Simulation summary

compound, case, functional, remark, result
"SiH(OH)2-NHSiH3 + H2O reaction in aqueous solution (Si–N cleavage, silicon nitride cluster model)", "extra explicit H2O: 3, medium: pure water, mechanism: direct with no adduct", PBE0-D3(BJ)/SMD//B3LYP-D4, this method missed its lab check, "Gibbs energy of the reactant complex relative to the separated reactants (25 °C) 10.0 kJ/mol; Gibbs energy of the transition state relative to the separated reactants (Si-O forms, Si-N breaks and 3 H transfers, 25 °C) 79.3 kJ/mol; Gibbs energy of the product complex relative to the separated reactants (25 °C) -21.0 kJ/mol"
MgF2 (110), "reaction Mg(NH3)* + NH3(g) → Mg(NH3)2* at a top Mg atom (originally bonded to 5 F), 1.58 nm^2 surface supercell", ωB97M-V//r²SCAN+rVV10, not checked against measurements; a state may be metastable, reaction energy of the ligand's uptake -0.10 eV